r2SCANh gives tetragonal Zn<sub>2</sub>GaPN<sub>4</sub> in I-4 a cell volume per atom of 10.5 Å³ per atom.
r2SCANh gives triclinic La<sub>3</sub>Bi<sub>5</sub>Tc<sub>8</sub>O<sub>40</sub> in P1 a cell volume per atom of 16.0 Å³ per atom.
DFT-r2SCAN predicts that orthorhombic LiYbH<sub>3</sub> in Pnma has a cell volume per atom of 10.0 Å³ per atom.
DFT-r2SCAN predicts that BeScAlTiO6 in P212121 has a cell volume per atom of 9.7 Å³ per atom.
DFT-r2SCAN predicts that orthorhombic TiNb<sub>2</sub>SbTe<sub>6</sub> in Fmm2 has a cell volume per atom of 24.2 Å³ per atom.
r2SCAN+U predicts that triclinic Fe<sub>2</sub>TaO<sub>5</sub> in P-1 has a cell volume per atom of 11.3 Å³ per atom.
r2SCAN+rVV10 predicts that tetragonal Hg<sub>2</sub>SiTe<sub>4</sub> in I-42m has a cell volume per atom of 33.5 Å³ per atom.
DFT-PBEsol gives Mg2CuAl3 in P63/mmc a cell volume per atom of 16.9 Å³ per atom.